- Sc4ZrN4 in I4/m: BEEF-vdW (remark: doubtful: it includes the strain energy of another functional's geometry) formation energy -1.66 eV/atom
- orthorhombic Mo<sub>6</sub>Ag in #69, (010) surface plane, 11.0 Å film: GGA-PBEsol surface energy 2.70 J/m2
- orthorhombic Nb<sub>12</sub>MoAl<sub>3</sub> in #47, mercury-on-aluminum substitution (site 1 of 2), 1 in 6: r²SCAN lattice constant a 5.192 Å, lattice constant b 5.217 Å, lattice constant c 10.39 Å, mean distance from the doped site to its 12 nearest neighbours 2.970 Å, change in volume per atom 0.786 %
- monoclinic Zr<sub>2</sub>Ni<sub>2</sub>Si<sub>3</sub> in #11, hafnium-on-zirconium substitution (9-fold site), 1 in 8: BEEF-vdW substitution energy 0.40 eV
- tetragonal Ga<sub>4</sub>AlSb<sub>5</sub> in #82: MGGAC calculated widest gap near the Fermi level 1.522 eV, calculated gap between filled and empty levels 1.522 eV [observed: Al0.2Ga0.8Sb (alloy, F-43m): band gap = 0.94 eV (300 K, cast ingot, p-type 8.6e17 to 2.8e18 cm-3, optical)]
- tetragonal LaCoPdSb<sub>2</sub> in #129, (110) surface plane, 9.0 Å film: SCAN+rVV10 density of states within about 0.2 eV of the Fermi level 0.618 states/eV per atom
- trigonal HfPt<sub>2</sub>S<sub>3</sub>Se<sub>3</sub> in #156: DD-r2SCANH calculated widest gap near the Fermi level 0.823 eV, calculated gap between filled and empty levels 0.823 eV
- tetragonal PrZnSbO in #129: HSE06+SOC largest spin moment on one atom 1.833 μB, largest orbital moment on one atom, in size 2.814 μB